{"formula": "Zn4AtI7", "sg": "Cm", "xc": "r2SCAN+rVV10", "remark": "doubtful", "conduction-band effective mass [mₑ]": 0.39}
{"formula": "Zr2Hf2S5Se3", "sg": "Pm", "case": "+1.5% shear, axes [100] and [010]", "xc": "LDA", "conduction-band effective mass [mₑ]": 0.43}
{"formula": "Al3PO7", "sg": "R3m", "xc": "HSE06", "conduction-band effective mass [mₑ]": 0.43}
{"formula": "MgRbSb", "sg": "P4/nmm", "xc": "PBEsol", "conduction-band effective mass [mₑ]": 0.28}
{"formula": "MgPbSrH6", "sg": "P3m1", "xc": "LAK", "conduction-band effective mass [mₑ]": 0.38}
{"formula": "Sc2O3", "sg": "C2/m", "case": "+2.4% shear, axes [001] and [010]", "xc": "r2SCAN", "conduction-band effective mass [mₑ]": 2.57}
{"formula": "high-temperature hexagonal Al2BaO4", "case": "(0001) in-plane biaxial strain of +2.4%", "xc": "PBEsol", "conduction-band effective mass [mₑ]": 0.42}
{"formula": "C16H14IN3S2", "sg": "P1", "case": "at 3 GPa", "xc": "rVV10", "conduction-band effective mass [mₑ]": 2.89}